DFT results

La2Cu3Ga5 (space group #115) by r2SCAN meta-GGA => absorptive part of the interband relative permittivity at 3 eV 14, absorptive part of the interband relative permittivity at 5 eV 7.1
CoIn2GeO6 (space group #146) by r2SCAN+U => density of states effective mass for electrons 0.25 m0, effective DOS N_c (T = 300 K) 3.1e+18 cm⁻³, energy difference from the first conduction band to the next with the same spin 1.73 eV, effective mass (holes) 3.9 m0, DOS effective mass m*_DOS (holes) 4.2 m0, VB effective density of states at room temperature 2.1e+20 cm⁻³
Y3CuAl4 (space group #59) by r2SCAN meta-GGA => optical dielectric constant (real part, 633 nm) -2.6, dielectric loss factor ε″ at 633 nm wavelength 19
K3Ti2Br9 (space group P21) by r2SCAN+U+rVV10 (remark: elastically unstable) => C44 0.4 GPa, C55 5.3 GPa, C66 -1.6 GPa, C15 0.1 GPa, C25 -0.6 GPa, C35 0.3 GPa
SnF4 (space group #141) by r2SCAN meta-GGA => formation enthalpy -2.62 eV/atom; vs experiment: SnF4 (I4/mmm): formation enthalpy = -1188 kJ/mol (298.15 K)
Ca2MnWO6 (space group #146) by r2SCAN+U => Mn 3d electron count per atom (filled states) 5.2, normalized first moment of the occupied Mn 3d projected density of states about the VBM -2.28 eV, W 5d electron count per atom (filled states) 3.0, normalized first moment of the occupied W 5d projected density of states about the VBM -5.52 eV, O 2p electron count per atom (filled states) 5.1, normalized first moment of the occupied O 2p projected density of states about the VBM -3.54 eV
CaSc2GaO (space group P4/mmm) by r2SCAN meta-GGA => abs(C_Q) for Sc 17.9 MHz, maximum scandium nuclear quadrupole resonance (NQR) frequency 3.54 MHz, principal EFG component V_zz at the Ga site 1.84 ×10²¹ V/m², EFG asymmetry parameter η at the Ga site 0.00, abs(C_Q) for Ga 7.61 MHz, maximum gallium nuclear quadrupole resonance (NQR) frequency 3.80 MHz
Ag3InGa2Se6 (space group #82) by r2SCAN+rVV10 => density of states effective mass for electrons 0.092 m0, effective DOS N_c (T = 300 K) 7e+17 cm⁻³, spacing of the two lowest CBs 1.52 eV, effective mass (holes) 0.63 m0, DOS effective mass m*_DOS (holes) 0.76 m0, VB effective density of states at room temperature 1.7e+19 cm⁻³
CsOsHBr6 (space group #2) by r2SCAN+rVV10 shifted to the HSE06 gap => n(0) 2.23, optical permittivity ε_opt 4.96, RI at 589 nm 2.41, Δn (long-wavelength limit) 0.300, birefringence at 589 nm 0.650, direct absorption edge (α = 1 μm⁻¹) 1.43 eV
Cs2LiEuBr6 (space group #225) by r2SCAN+rVV10 shifted to the HSE06 gap => absorption coefficient at 589 nm from direct transitions 11 per μm, η_max of an ideal 0.5 μm thick solar cell (direct transitions only) 31.5 %
SrBiPtO6 (space group #149) by r2SCAN meta-GGA => net magnetization 0.11 μB/atom
defect stannite ZnGa2S4 by r2SCAN meta-GGA => energy above the ground-state hull 9 meV per atom, cohesive energy per atom 3.59 eV/atom, density ρ 3.80 g cm⁻³; vs experiment: ZnGa2S4 (defect chalcopyrite, I-4): density = 3.8 g/cm³ (structure uncertain)
GaPuO3 (space group #62) by r2SCAN+U => Pu 5f electron count per atom (filled states) 5.2, normalized first moment of the occupied Pu 5f projected density of states about the VBM -1.06 eV, O 2p electron count per atom (filled states) 4.9, normalized first moment of the occupied O 2p projected density of states about the VBM -4.45 eV
BaRh2Sn2 (space group #139) by r2SCAN meta-GGA => unscreened plasma frequency 3.45 eV, root-mean-square Fermi velocity 5.82 ×10⁵ m/s, ρ·λ 25.6 ×10⁻¹⁶ Ω m², lowest plasma frequency ω_p 3.07 eV, largest principal plasma frequency 4.12 eV, resistivity × MFP along the best axis 22.1 ×10⁻¹⁶ Ω m²
Ba6PtN (space group P-31m) by r2SCAN+rVV10 => first-neighbor distance r(Ba–N) 2.78 Å, first-neighbor distance r(Ba–Pt) 3.05 Å
Y2NI3 (space group #12) by r2SCAN+rVV10 => mean atoms-in-molecules (AIM) basin volume for Y 15.3 Å3, mean atoms-in-molecules (AIM) basin volume for N 19.1 Å3, mean atoms-in-molecules (AIM) basin volume for I 44.6 Å3